Relaxed structures from a DFT study of Cu on In's site at the P core of the 30° Shockley partial in InP (F-43m)

They can include metastable forms and reference structures, such as a clean host or a free molecule. Learned potentials proposed many of the starting structures, and made any amorphous part.

The defect in the dipole's cell (CuIn287P288, charge +1, net moment 1 μB), relaxed in r2SCAN:
576
Lattice="22.3452 -20.4671 0.9988 21.172 20.4671 -0.9253 0 0 16.707" pbc="T T T"
P 13.006 9.78 -0.401
P 27.514 9.783 -0.254
In 15.432 10.623 -0.277
In 29.907 10.658 -0.343
P 15.466 13.191 -0.259
In 17.961 3.833 -0.15
P 17.894 6.386 -0.224
P 25.142 6.375 -0.188
In 20.31 7.225 -0.187
In 27.54 7.234 -0.246
P 20.285 9.781 -0.207
In 22.697 10.63 -0.201
P 22.702 13.184 -0.165
In 17.893 14.037 -0.179
In 25.109 14.042 -0.198
P 22.809 2.964 -0.099
In 25.206 3.823 -0.122
P 17.965 16.599 -0.093
P 25.135 16.59 -0.115
In 20.396 17.467 -0.065
In 15.832 0.441 0.044
In 22.937 0.411 0.037
In 20.697 -2.986 0.175
P 13.493 -0.469 0.151
In 13.529 -3.019 0.291
In 27.992 -2.998 0.253
P 30.526 -7.248 0.402
P 32.969 -3.76 0.389
In 11.164 -6.518 0.493
In 32.944 -6.355 0.495
P 11.199 -4.004 0.52
P 8.735 -7.274 0.616
In 6.349 -2.973 0.738
In 35.414 -2.972 0.83
In 4.168 0.415 1.044
P 6.528 -0.454 1.053
P 42.946 -0.441 1.086
In 40.558 0.429 1.139
P 35.647 -0.417 1.233
P 4.436 2.968 1.258
In 6.923 3.701 1.403
In 35.962 3.926 1.501
P 6.939 6.301 1.455
P 35.976 6.463 1.549
P 9.804 -0.502 1.626
In 9.355 7.173 1.632
P 11.887 2.929 1.724
P 33.548 3.156 1.719
In 31.141 7.303 1.706
P 31.131 9.841 1.73
In 11.791 10.646 1.671
In 14.288 3.819 1.848
P 14.244 6.379 1.767
P 28.761 6.397 1.836
P 16.653 9.785 1.822
In 26.309 10.635 1.842
In 28.803 3.846 1.903
P 21.525 6.375 1.909
In 16.664 7.224 1.853
In 23.932 7.226 1.901
P 23.904 9.78 1.885
In 19.073 10.63 1.88
P 19.092 13.189 1.912
P 26.308 13.185 1.875
In 21.509 14.043 1.931
P 19.183 2.975 1.96
P 26.421 2.967 1.971
In 21.591 3.821 1.979
P 21.565 16.599 2.019
In 23.981 17.469 1.999
P 31.311 -0.455 2.079
P 24.177 -0.448 2.125
In 12.14 0.401 2.128
In 19.341 0.426 2.141
In 26.567 0.416 2.098
In 33.547 0.676 2.14
In 21.955 -16.623 2.243
P 16.942 -0.425 2.187
P 19.535 -17.481 2.282
P 22.011 -14.064 2.332
In 24.436 -13.224 2.347
In 21.996 -6.395 2.343
P 21.928 -3.839 2.268
In 17.093 -2.977 2.299
In 24.339 -3.001 2.281
In 17.216 -13.175 2.39
P 24.449 -10.661 2.376
P 17.204 -10.627 2.421
In 19.617 -9.787 2.374
In 26.874 -9.828 2.425
P 26.859 -7.262 2.394
P 19.583 -7.234 2.358
In 14.748 -6.389 2.444
P 14.7 -3.837 2.403
P 29.237 -3.846 2.373
In 31.659 -2.993 2.427
In 29.279 -6.415 2.47
In 9.902 -2.974 2.467
P 31.726 -10.709 2.57
In 12.372 -9.796 2.561
P 12.352 -7.252 2.605
P 34.162 -7.237 2.608
In 7.534 -6.423 2.714
In 36.597 -6.42 2.82
P 7.549 -3.888 2.771
Cu 7.826 0.413 2.773
P 36.659 -3.85 2.902
In 39.11 -3.018 3.002
P 2.963 -0.445 3.106
In 0.587 0.434 3.147
P 39.363 -0.462 3.217
In 37.003 0.418 3.295
P 8.172 2.666 3.43
P 37.116 2.983 3.552
In 10.525 3.677 3.743
P 10.583 6.279 3.734
In 34.778 7.293 3.657
In 32.342 4.01 3.813
P 32.349 6.526 3.798
In 12.99 7.19 3.837
P 13.004 9.772 3.778
In 29.924 10.67 3.833
In 27.55 7.248 3.928
P 27.525 9.798 3.921
In 15.427 10.624 3.901
P 15.456 13.194 3.922
P 15.523 2.971 3.972
P 30.018 2.985 3.984
In 17.945 3.815 4.031
P 17.888 6.374 3.954
P 25.152 6.38 3.987
In 20.304 7.223 3.991
P 20.288 9.782 3.969
In 22.701 10.64 3.975
P 22.721 13.198 4.008
In 17.883 14.034 4.002
In 25.132 14.072 3.972
P 22.816 2.967 4.075
In 25.211 3.826 4.053
P 17.945 16.596 4.097
P 25.209 16.629 4.053
In 20.372 17.461 4.115
P 27.735 -0.461 4.222
P 20.585 -0.438 4.216
In 15.633 0.425 4.228
In 22.978 0.417 4.207
In 30.095 0.423 4.163
P 23.138 -17.477 4.33
In 25.577 -16.638 4.342
P 13.194 -0.427 4.345
In 18.349 -16.611 4.382
P 25.637 -14.074 4.436
In 20.812 -13.204 4.426
P 23.209 -7.247 4.44
In 18.377 -6.389 4.449
P 25.565 -3.855 4.388
P 18.315 -3.837 4.38
In 20.716 -2.99 4.351
In 27.98 -3.01 4.435
P 18.396 -14.054 4.466
In 28.071 -13.244 4.506
P 28.093 -10.673 4.524
P 20.816 -10.646 4.461
In 16.004 -9.785 4.521
In 23.234 -9.806 4.459
P 15.973 -7.238 4.514
In 25.629 -6.416 4.47
In 13.453 -2.973 4.465
P 13.601 -10.639 4.615
In 30.517 -9.824 4.636
P 30.528 -7.242 4.577
P 32.982 -3.761 4.565
In 32.948 -6.356 4.67
In 11.101 -6.322 4.656
P 11.03 -3.736 4.657
P 8.732 -7.25 4.793
P 6.787 -0.333 4.791
In 6.438 -2.888 4.859
In 35.443 -3.007 4.992
In 4.341 0.413 5.119
P 42.877 -0.446 5.279
In 40.501 0.434 5.35
In 33.548 0.67 5.326
P 35.786 -0.465 5.386
P 4.465 2.975 5.414
In 6.94 3.759 5.413
P 6.942 6.338 5.586
In 35.976 3.924 5.654
P 35.98 6.461 5.731
In 9.364 7.182 5.784
In 11.793 10.652 5.845
P 11.84 2.886 5.919
P 33.569 3.133 5.858
P 14.231 6.355 5.948
In 31.137 7.309 5.909
P 31.13 9.846 5.914
In 14.263 3.787 6.035
P 28.758 6.401 6.013
In 16.654 7.211 6.028
P 16.65 9.775 5.996
In 26.309 10.635 6.016
P 19.189 2.975 6.132
P 26.418 2.967 6.149
In 28.797 3.85 6.058
P 21.527 6.376 6.083
In 23.934 7.227 6.073
P 23.904 9.78 6.06
In 19.071 10.624 6.054
P 19.097 13.185 6.084
P 26.3 13.185 6.053
In 21.514 14.045 6.1
In 23.992 17.485 6.141
P 31.437 -0.41 6.229
In 21.596 3.821 6.152
P 21.577 16.603 6.183
P 16.958 -0.433 6.275
P 24.163 -0.449 6.321
In 19.352 0.424 6.273
In 26.549 0.416 6.305
In 21.941 -16.616 6.422
P 19.521 -17.478 6.463
P 22.006 -14.058 6.51
In 24.429 -13.211 6.517
P 19.582 -7.234 6.543
In 21.995 -6.396 6.525
P 14.699 -3.848 6.523
P 21.926 -3.84 6.455
P 29.254 -3.832 6.546
In 17.091 -2.983 6.452
In 24.337 -3.002 6.463
In 12.089 0.403 6.549
In 17.219 -13.174 6.567
P 24.448 -10.651 6.551
P 17.204 -10.626 6.606
In 19.617 -9.787 6.555
In 26.874 -9.819 6.602
P 26.865 -7.252 6.569
In 14.751 -6.399 6.599
In 29.287 -6.403 6.646
In 31.675 -2.957 6.593
P 31.729 -10.702 6.741
In 12.372 -9.8 6.694
P 12.35 -7.256 6.684
P 34.162 -7.233 6.786
In 7.518 -6.408 6.886
In 9.922 -3.085 6.898
In 36.594 -6.413 7.006
P 7.511 -3.86 6.956
P 36.646 -3.842 7.101
In 7.653 0.433 7.115
In 39.092 -3.001 7.188
P 3.01 -0.423 7.172
In 0.62 0.435 7.263
P 39.282 -0.44 7.426
In 36.907 0.48 7.532
P 8.092 2.945 7.584
P 9.914 -0.617 7.715
P 37.1 3.022 7.74
In 34.768 7.307 7.832
In 10.553 3.725 7.936
P 10.575 6.311 7.908
In 32.352 3.917 7.97
P 32.363 6.462 7.968
In 12.992 7.202 8.013
P 13.007 9.78 7.952
In 29.902 10.666 8.006
P 15.555 2.975 8.145
P 17.895 6.387 8.129
In 27.54 7.235 8.106
P 20.285 9.782 8.146
P 27.512 9.785 8.098
In 15.433 10.624 8.075
P 15.466 13.192 8.094
P 30 3.005 8.155
In 17.964 3.834 8.203
In 25.206 3.823 8.232
P 25.142 6.376 8.165
In 20.311 7.226 8.166
In 22.698 10.631 8.151
P 22.701 13.186 8.186
In 17.893 14.038 8.173
In 25.107 14.044 8.15
P 25.131 16.596 8.229
In 30.183 0.468 8.289
P 22.809 2.964 8.254
P 17.965 16.601 8.26
In 20.395 17.47 8.284
P 20.534 -0.434 8.399
P 27.806 -0.444 8.385
In 15.851 0.441 8.387
In 22.936 0.411 8.39
P 23.148 -17.477 8.493
In 25.582 -16.624 8.488
In 20.697 -2.986 8.528
P 13.514 -0.477 8.483
In 18.347 -16.606 8.566
P 18.397 -14.051 8.645
P 25.637 -14.065 8.601
In 20.813 -13.202 8.606
P 20.821 -10.645 8.639
In 23.238 -9.804 8.638
P 23.216 -7.245 8.617
In 18.361 -6.384 8.627
In 25.635 -6.408 8.646
P 18.29 -3.829 8.557
P 25.577 -3.847 8.564
In 13.54 -3.028 8.639
In 27.992 -2.998 8.606
In 28.074 -13.252 8.664
P 28.095 -10.678 8.695
In 15.988 -9.78 8.699
P 15.952 -7.228 8.694
P 32.971 -3.757 8.742
P 13.573 -10.611 8.792
In 30.518 -9.825 8.81
P 30.527 -7.243 8.754
In 11.171 -6.552 8.83
In 32.945 -6.352 8.847
P 11.217 -4.041 8.835
P 8.728 -7.262 8.956
In 6.348 -2.989 9.07
In 35.416 -2.97 9.185
P 6.402 -0.43 9.177
In 4.065 0.46 9.336
P 42.948 -0.437 9.436
In 40.558 0.429 9.494
P 35.652 -0.416 9.591
P 4.41 2.997 9.599
In 6.868 3.816 9.655
P 6.924 6.377 9.781
In 35.963 3.927 9.857
P 35.976 6.465 9.905
P 9.962 -0.628 9.961
In 9.362 7.188 9.972
In 11.794 10.652 10.022
P 11.891 2.921 10.071
P 33.549 3.156 10.073
P 14.244 6.379 10.12
In 31.139 7.305 10.057
P 31.128 9.845 10.078
In 14.298 3.819 10.2
P 28.761 6.397 10.189
In 16.666 7.224 10.207
P 16.654 9.786 10.175
P 23.904 9.78 10.238
In 19.074 10.63 10.232
In 26.309 10.636 10.194
P 26.305 13.187 10.225
P 19.184 2.974 10.313
P 26.421 2.967 10.324
In 21.592 3.821 10.332
In 28.803 3.846 10.257
P 21.525 6.375 10.262
In 23.932 7.227 10.254
P 19.093 13.191 10.265
In 21.509 14.045 10.283
In 23.983 17.469 10.345
P 31.312 -0.454 10.433
P 21.567 16.602 10.371
P 16.944 -0.425 10.54
P 24.176 -0.449 10.479
In 12.233 0.408 10.486
In 19.344 0.425 10.495
In 26.566 0.415 10.451
In 33.549 0.677 10.496
P 19.533 -17.481 10.635
In 21.952 -16.62 10.592
P 21.927 -3.84 10.622
In 24.339 -3.002 10.636
P 22.011 -14.062 10.686
In 17.217 -13.174 10.745
In 24.433 -13.218 10.696
P 24.448 -10.657 10.729
In 19.617 -9.787 10.729
P 26.86 -7.259 10.747
P 19.582 -7.233 10.712
In 21.996 -6.396 10.698
P 29.237 -3.845 10.726
In 17.096 -2.977 10.652
P 17.204 -10.626 10.776
In 26.873 -9.825 10.775
In 14.748 -6.393 10.796
In 29.279 -6.413 10.823
P 14.702 -3.841 10.756
In 9.955 -3.088 10.818
In 31.66 -2.992 10.781
P 31.728 -10.698 10.921
In 12.373 -9.8 10.915
P 12.351 -7.256 10.957
P 34.164 -7.232 10.961
In 7.531 -6.422 11.062
P 7.552 -3.874 11.115
In 7.809 0.429 11.138
In 36.6 -6.418 11.174
P 36.663 -3.848 11.256
In 39.114 -3.016 11.356
P 2.972 -0.44 11.447
In 0.587 0.432 11.501
P 39.372 -0.461 11.578
In 37.01 0.418 11.652
P 8.133 2.923 11.738
P 37.118 2.984 11.906
In 34.777 7.296 12.012
In 10.591 3.713 12.101
P 10.584 6.301 12.085
P 32.348 6.528 12.149
P 13.007 9.78 12.131
In 32.342 4.011 12.166
In 12.999 7.201 12.191
In 29.923 10.67 12.183
P 15.525 2.97 12.327
P 30.018 2.985 12.338
P 17.887 6.374 12.308
P 25.152 6.379 12.34
In 20.304 7.222 12.344
In 27.549 7.248 12.281
P 20.286 9.78 12.322
P 27.524 9.798 12.274
In 15.43 10.628 12.255
In 22.699 10.635 12.329
P 15.458 13.197 12.275
In 25.126 14.055 12.329
P 22.816 2.967 12.429
In 17.948 3.815 12.385
In 25.211 3.826 12.407
P 22.715 13.193 12.362
In 17.886 14.036 12.357
P 25.189 16.612 12.406
In 30.095 0.424 12.516
P 17.95 16.598 12.451
In 20.378 17.463 12.471
P 27.735 -0.462 12.576
P 20.583 -0.438 12.572
In 15.65 0.424 12.591
In 22.976 0.416 12.561
P 23.133 -17.478 12.682
In 18.352 -16.612 12.738
In 25.562 -16.622 12.694
P 25.566 -3.858 12.743
P 18.314 -3.836 12.736
In 20.716 -2.99 12.706
P 13.212 -0.43 12.716
P 18.398 -14.054 12.821
P 25.632 -14.063 12.791
In 20.815 -13.206 12.783
P 20.818 -10.647 12.816
In 23.237 -9.808 12.817
P 23.21 -7.248 12.795
In 18.375 -6.389 12.803
In 25.631 -6.419 12.827
In 13.465 -2.979 12.824
In 27.98 -3.011 12.789
In 28.062 -13.229 12.865
P 28.092 -10.662 12.879
In 16.003 -9.785 12.876
P 15.971 -7.237 12.87
P 30.529 -7.239 12.931
P 32.983 -3.759 12.919
P 13.598 -10.635 12.974
In 30.519 -9.82 12.99
In 32.949 -6.354 13.024
In 11.107 -6.34 13.02
P 11.046 -3.755 13.035
P 8.729 -7.249 13.143
In 6.433 -2.99 13.252
In 35.444 -3.006 13.346
P 6.733 -0.437 13.353
In 4.296 0.417 13.489
P 42.902 -0.445 13.648
P 35.787 -0.464 13.739
In 40.519 0.432 13.71
In 33.549 0.671 13.679
P 4.448 2.973 13.766
In 6.894 3.794 13.837
P 6.936 6.362 13.949
In 35.976 3.925 14.008
P 35.98 6.462 14.085
In 9.366 7.187 14.147
P 33.57 3.135 14.211
In 11.794 10.654 14.2
P 11.84 2.89 14.28
P 14.23 6.357 14.303
In 31.137 7.311 14.26
P 16.65 9.776 14.35
P 31.129 9.847 14.265
In 14.268 3.79 14.39
In 28.797 3.851 14.411
P 21.526 6.374 14.437
P 28.757 6.401 14.366
In 16.654 7.212 14.383
In 23.933 7.224 14.427
P 23.902 9.777 14.414
In 19.071 10.624 14.408
In 26.308 10.629 14.371
P 19.097 13.185 14.439
P 26.298 13.178 14.409
P 19.189 2.974 14.487
P 26.418 2.967 14.503
In 21.596 3.82 14.506
In 21.515 14.044 14.457
P 21.58 16.602 14.539
In 23.998 17.476 14.51
P 16.956 -0.433 14.643
P 31.438 -0.41 14.583
In 19.351 0.424 14.631
P 24.163 -0.45 14.675
In 26.549 0.416 14.658
P 19.526 -17.479 14.818
In 21.947 -16.62 14.782
P 21.926 -3.841 14.809
In 17.091 -2.983 14.81
In 24.337 -3.003 14.816
P 22.01 -14.062 14.867
In 17.219 -13.174 14.921
In 24.432 -13.215 14.884
P 24.451 -10.654 14.909
In 19.617 -9.788 14.909
P 26.867 -7.258 14.928
P 19.581 -7.234 14.896
In 21.995 -6.397 14.879
P 14.699 -3.846 14.888
P 29.254 -3.833 14.9
In 31.675 -2.958 14.947
In 12.082 0.402 14.914
P 17.204 -10.626 14.96
In 26.878 -9.827 14.968
In 14.751 -6.397 14.956
In 29.287 -6.405 15.001
P 31.729 -10.699 15.096
In 12.37 -9.793 15.056
P 12.348 -7.248 15.058
P 34.162 -7.231 15.14
In 7.525 -6.436 15.255
P 7.52 -3.897 15.345
In 9.916 -3.08 15.27
In 36.595 -6.413 15.36
P 36.647 -3.841 15.455
In 39.094 -3.001 15.542
P 3.054 -0.436 15.574
In 0.653 0.427 15.643
In 7.65 0.418 15.639
P 39.285 -0.44 15.778
In 36.91 0.479 15.884
P 8.089 2.942 15.95
P 9.922 -0.615 16.087
P 37.101 3.021 16.092
In 34.767 7.307 16.186
In 10.553 3.724 16.305
In 32.351 3.918 16.323
P 10.573 6.311 16.266
P 32.361 6.462 16.321
In 12.99 7.202 16.369
P 15.552 2.976 16.501
P 30 3.005 16.508
In 30.183 0.467 16.642
P 27.806 -0.445 16.738
P 20.535 -0.434 16.754
P 23.156 -17.482 16.853
In 18.349 -16.607 16.92
In 25.593 -16.641 16.873
P 18.291 -3.829 16.913
P 25.578 -3.848 16.918
P 18.398 -14.052 16.998
P 25.644 -14.079 16.964
In 20.813 -13.203 16.961
P 20.821 -10.646 16.992
In 23.239 -9.805 16.994
P 15.952 -7.228 17.05
P 23.217 -7.246 16.971
In 18.362 -6.384 16.981
In 25.635 -6.41 17.001
In 28.085 -13.278 17.059
P 28.098 -10.697 17.062
P 13.573 -10.612 17.148
In 15.988 -9.78 17.053
In 30.517 -9.831 17.169
